Task: estimate the r²SCANh result for KBaCeTaO6 (space group F-43m).
Answer: E_f -3.2 eV/atom

Q: What does r²SCAN+rVV10 give for PdBa2HO2 (space group Immm)?
A: The E_f is -1.9 eV/atom.

Task: estimate the r²SCANh result for NiTh2S4 (space group P21).
Answer: E_f -1.9 eV/atom

Q: What does r²SCAN+D4 give for Li4Pt(C6H4O2N)(C6H4O3N)3·4H2O (space group P1)?
A: The E_f is -0.5 eV/atom.

Task: estimate the r2SCAN result for Zr4SiB2N2 (space group P-6m2).
Answer: E_f -1.3 eV/atom

Q: What does HSE06 give for RbKTiO4 (space group Cc)?
A: The E_f is -2.1 eV/atom.

Q: What does r2SCAN give for CaCdGe2N4 (space group I-4)?
A: The E_f is -0.4 eV/atom.

Q: What does r2SCAN give for W2Ge3Si (space group P4mm)?
A: The E_f is 0.0 eV/atom.

Task: estimate the r²SCAN+D4 result for Hf5Sc3YGe8Se24 (space group Cm).
Answer: E_f -1.1 eV/atom

Task: estimate the HSE06 result for Ga2C3N6 (space group R-3c).
Answer: E_f 0.0 eV/atom

Q: What does r²SCAN+rVV10 give for ScLa3S (space group P4/nmm)?
A: The E_f is -0.9 eV/atom.

Q: What does r2SCAN give for La3SiN4 (space group I4/mcm)?
A: The E_f is -1.5 eV/atom.

Q: What does r2SCAN give for ZnLa2O2Te2 (space group P42/nmc)?
A: The E_f is -2.5 eV/atom.

Task: estimate the r²SCAN+rVV10 result for PdCu2Be6 (space group R-3m).
Answer: E_f -0.2 eV/atom

Q: What does r2SCAN give for Sc2GeTe (space group R-3m)?
A: The E_f is -1.2 eV/atom.

Task: estimate the r2SCAN result for Co3VHf2 (space group R-3m).
Answer: E_f -0.3 eV/atom

Task: estimate the r²SCAN+rVV10 result for GaHf3Ge3SiTe (space group I-4m2).
Answer: E_f -0.6 eV/atom

Q: What does r2SCAN give for AuPtRu3Ti3 (space group P2/m)?
A: The E_f is -0.6 eV/atom.

Task: estimate the r2SCAN result for UTl2O4 (space group Pbam) (without spin polarization).
Answer: E_f -2.2 eV/atom

Task: estimate the r2SCAN result for Ru8H (space group P-1).
Answer: E_f 0.1 eV/atom

Task: estimate the revTPSS result for Nb2Hf4KN9 (space group C2).
Answer: E_f -1.3 eV/atom

Task: estimate the r2SCAN result for BiY3S6 (space group Ia-3).
Answer: E_f -1.9 eV/atom

Task: estimate the r²SCAN+rVV10 result for ThLa2 (space group P6/mmm).
Answer: E_f 0.1 eV/atom

Task: estimate the r²SCAN+rVV10 result for Cd2Ti3B4 (space group P-3m1).
Answer: E_f -0.8 eV/atom

Task: estimate the PBEsol result for IrCa2Ge3 (space group P6/mmm).
Answer: E_f -0.6 eV/atom

Q: What does r2SCAN give for Ta4Zr3Y4C8 (space group C2/m)?
A: The E_f is -0.7 eV/atom.

Q: What does r²SCAN+rVV10 give for half-Heusler RuZrTe?
A: The E_f is -0.8 eV/atom.

Q: What does r2SCAN give for Zn3Au3Rh2 (space group Pmma)?
A: The E_f is -0.3 eV/atom.

Task: estimate the r2SCAN result for Pd4Ni4MoW3 (space group Pmmm).
Answer: E_f 0.0 eV/atom

Q: What does r²SCAN+rVV10 give for SnZnLiNaS4 (space group I-4)?
A: The E_f is -1.0 eV/atom.

Q: What does r2SCAN give for Os2SmSi2 (space group I4/mmm)?
A: The E_f is -0.8 eV/atom.

Q: What does r2SCAN give for CuF (space group P3121)?
A: The E_f is -1.1 eV/atom.